We ran GGA-PBEsol on Sc2MgO4 (space group R3m) and found that its lowest ω_opt(Γ) (< 0 if imaginary) is 109.7 cm^-1.